Computed values

Zr3V2Zn (P4/mmm, tetragonal) / r²SCAN (remark: not the ground state; doubtful) / V/N 18.3 Å3/atom
CaBiPO6 (P312, trigonal) / MACE-MPA-0 (machine-learned potential) / bulk modulus 105 GPa
Sc2InGaN4 (Amm2, orthorhombic), -2.4% uniaxial strain parallel to [100] / PBEsol / strain energy 4.391 meV/atom / uniaxial normal stress (compression negative) -4.177 GPa
ordered GeS0.25Te0.75 (C2/m, monoclinic) / PBEsol (remark: without LO-TO splitting) / highest Γ-point phonon frequency 169 cm⁻¹
Ti3S4Se2 (P3m1, trigonal), fixed Hf3S4Se2 cell / r2SCAN+D3(BJ) (remark: without LO-TO splitting) / highest Γ-point phonon frequency 324 cm⁻¹
Hf2CS MAX phase / r²SCAN / intrinsic resistivity at 300 K 14.1 μΩ·cm
PbCd2SSe2 (P3m1, trigonal) / HSE06 / calculated Eg (direct) 1.597 eV
Ta2Mo4C3N3 (P3m1, trigonal) / PBEsol / enthalpy of formation -0.48 eV/atom